DFT results

- trigonal Zr3TiSSe7 (P3m1): HSE06+D3(BJ) volume 22.7 A^3/atom
- tetragonal ZrSr2O3F2 (P4/nmm), using the Sr2TiO3F2 cell parameters: HISS calculated minimum direct band gap 6.708 eV
- tetragonal HfRb2Cl4Br2 (I4/m): TASK (remark: doubtful) directionally averaged hole effective mass (harmonic mean) 2.775 m_e
- rhombohedral SnTiBa2S6 (R-3): TASK (remark: doubtful) directionally averaged hole effective mass (harmonic mean) 0.582 m_e
- tetragonal Au3Ta (P4/mmm): GGA-PBEsol heat of formation -0.10 eV atom⁻¹
- tetragonal Mn3Nb2V (P4/mmm): r²SCAN crystal density 8.311 g cm⁻³, average nearest-neighbour interatomic distance 2.575 angstrom, unit-cell edge length a 2.990 angstrom, c lattice constant 8.976 angstrom, average distance from the V site to its 8 nearest neighbors 2.534 angstrom
- Ni5Al3 (Cmmm): optB88-vdW lowest optical phonon frequency at Γ (imaginary shown as negative) 117.0 cm^-1
- ZnMoN2 (P63/mmc): r²SCAN effective mass of electrons 0.53 m_e
- rhombohedral Zr2LaCaO6 (R32), using the CaLaTi2O6 cell parameters: GGA-PBEsol N(E) within ~0.2 eV of E_F 0.364 states/eV per atom
- tetragonal NiCuPt2Zr8 (I4/mmm): GGA-PBEsol N(E) within ~0.4 eV of E_F 0.756 states/eV per atom, isotropic shear modulus μ (Hill approximation) 48.16 GPa, VRH Young's modulus 129.2 GPa, highest Γ-point phonon frequency of the simulation cell 227.4 cm^-1, mixing enthalpy with respect to P4/mmm Zr4PtCu and P4/mmm Zr4PtNi 5.664 meV atom⁻¹, Poisson's ratio (Hill) 0.342
- orthorhombic Ga5P2As2Sb (Imm2): PET-OMAD-S (machine-learned potential) volume 22.7 A^3/atom
- NiRh3Al8 (Pm-3m): HSE N(E) within ~0.4 eV of E_F 0.378 states/eV per atom